At the r²SCAN+U ΔSCF, scaled to measurement level, calcio-olivine (Ca2SiO4) (site: Ca1) shows an estimated position of the lowest-energy 4f–5d absorption of trivalent cerium of 2.63 eV.

At the r2SCAN level, NiPtZn2 (P4/mmm) shows a bulk modulus of 182 GPa.